First-principles data

Calculations on La$_{2}$RhPt$_{7}$Ge (space group #38) with DFT (r2SCAN) yield a heat of formation of -0.91 eV per atom.